At the r2SCAN meta-GGA level, SrZr(AsO₄)₂ [C2/m, #12] shows a formation energy of -2.37 eV atom⁻¹.
At the r2SCAN meta-GGA level, Rb6Si2O7 [P21/c] shows a formation energy of -2.32 eV atom⁻¹.
According to r2SCAN meta-GGA, bodieite (Bi₂(SO₄)(TeO₃)₂) has a formation energy of -1.34 eV atom⁻¹.
At the r2SCAN meta-GGA level, Ca₂GaGeN [P2₁/m, #11] shows a formation energy of -0.85 eV atom⁻¹.
According to r2SCAN meta-GGA, Yb2Si2O7 [C2/m] has a formation energy of -3.30 eV atom⁻¹.
At the r2SCAN meta-GGA level, BiMg₂O₄ [Fd3̄m, #227] shows a formation energy of -2.11 eV atom⁻¹.
According to r2SCAN meta-GGA, alpha-Ti₂Se has a formation energy of -0.93 eV atom⁻¹.
At the r2SCAN+rVV10 level, Mn₂CrSe₆ [C2/m, #12] shows a formation energy of -0.68 eV atom⁻¹.